vanadium monophosphide [#63] | r²SCAN | density ρ 5.383 g/cm^3 | mean distance to the closest neighbouring atom 2.319 Å | length of lattice vector a 3.013 Å | lattice parameter b 8.289 Å | unit-cell parameter c 4.048 Å | average nearest-neighbor distance at the 7-coordinate V site 2.460 Å [measured: VP (P63/mmc): density = 5 g/cm³ (X-ray)]
zinc zirconate [#62] | GW (G0W0 from r2SCAN) | calculated minimum direct energy gap 4.709 eV